At the r2SCAN level, Hf4Zr3N8 in C2/m shows a wavelength of the reflectance dip of 490 nm and a reflectance R(λ_dip) of 4 %.